Calculated properties

| compound | case | method | remark | result |
|---|---|---|---|---|
| a free-standing (100) film of 8 cation layers cut from tetragonal (P42/nmc) HfO2 | indexed on a 3.6 × 3.6 × 5.2 Å cell, with 1 HCl taken up on each face per 37 Å² cell | r2SCAN+rVV10 | not checked against measurements | change from the bulk in the spacing between cation layers 1 and 2 (counted from the surface, mean of both faces) -18.8 %; change from the bulk in the spacing between cation layers 2 and 3 (counted from the surface, mean of both faces) 13.7 %; change from the bulk in the spacing between cation layers 3 and 4 (counted from the surface, mean of both faces) -8.0 %; change from the bulk in the spacing between cation layers 4 and 5 (counted from the surface, mean of both faces) 7.6 % |
| free-standing cubic (P-43m) ZrO2(111) slab with 2 cation layers | clean slab | r2SCAN+rVV10 | this method missed its lab check; the film left that phase as it relaxed, and what it became depends on the search | change from the bulk in the spacing between cation layers 1 and 2 (counted from the surface, mean of both faces) -3.2 % |
| a free-standing (001) film of 6 cation layers cut from θ (C2/m) Al2O3 | indexed on a 11.8 × 2.9 × 5.6 Å cell, 2×1 cell, with 3 H2O taken up on each face per 34 Å² cell | r2SCAN+rVV10 | not checked against measurements; some molecules are loosely bound and turn easily; sensitive to the arrangement of H | change from the bulk in the spacing between cation layers 1 and 2 (counted from the face with the higher vacuum level) 0.2 %; change from the bulk in the spacing between cation layers 2 and 3 (counted from the face with the higher vacuum level) 0.1 %; change from the bulk in the spacing between cation layers 3 and 4 (counted from the face with the higher vacuum level) 0.0 %; change from the bulk in the spacing between cation layers 4 and 5 (counted from the face with the higher vacuum level) 0.1 %; change from the bulk in the spacing between cation layers 5 and 6 (counted from the face with the higher vacuum level) 0.2 % |
| unsupported 6-cation-layer Hf0.5Zr0.5O2 (001) slab cleaved from the monoclinic P21/c phase | Hf and Zr planes interleaved one by one, +1.5% applied biaxial strain, both faces bare | r2SCAN+rVV10 | this method missed its lab check | change from the bulk in the spacing between cation layers 1 and 2 (counted from the face with the higher vacuum level) 1.9 %; change from the bulk in the spacing between cation layers 2 and 3 (counted from the face with the higher vacuum level) 1.3 %; change from the bulk in the spacing between cation layers 3 and 4 (counted from the face with the higher vacuum level) 1.1 %; change from the bulk in the spacing between cation layers 4 and 5 (counted from the face with the higher vacuum level) 1.4 %; change from the bulk in the spacing between cation layers 5 and 6 (counted from the face with the higher vacuum level) 1.9 % |
| free-standing wurtzite (P6_3mc) AlN(0001) slab with 5 cation layers | bare, faces named by its polarization as cut | r2SCAN+rVV10 | this method missed its lab check; the film left that phase as it relaxed, and what it became depends on the search | change from the bulk in the spacing between cation layers 1 and 2 (counted from the polarization's positive face) -14.8 %; change from the bulk in the spacing between cation layers 2 and 3 (counted from the polarization's positive face) -11.5 %; change from the bulk in the spacing between cation layers 3 and 4 (counted from the polarization's positive face) -11.5 %; change from the bulk in the spacing between cation layers 4 and 5 (counted from the polarization's positive face) -14.8 % |
| unsupported (100) slab of rutile SnO2 (space group P42/mnm) containing 6 cation layers | in-plane lattice constants optimized, areas taken before relaxation, unpassivated | r2SCAN+rVV10 | this method missed its lab check | change from the bulk in the spacing between cation layers 1 and 2 (counted from the surface, mean of both faces) 1.1 %; change from the bulk in the spacing between cation layers 2 and 3 (counted from the surface, mean of both faces) 0.3 %; change from the bulk in the spacing between cation layers 3 and 4 (counted from the surface, mean of both faces) 0.3 % |
| free-standing (100) film of 6 cation layers cut from body-centred tetragonal (P42/mnm) ZnO | pristine surface, indexed using lattice parameters 5.5, 5.5 and 3.3 Å | r2SCAN+rVV10 | this method missed its lab check | change from the bulk in the spacing between cation layers 1 and 2 (counted from the surface, mean of both faces) -4.6 %; change from the bulk in the spacing between cation layers 2 and 3 (counted from the surface, mean of both faces) -1.1 %; change from the bulk in the spacing between cation layers 3 and 4 (counted from the surface, mean of both faces) -0.5 % |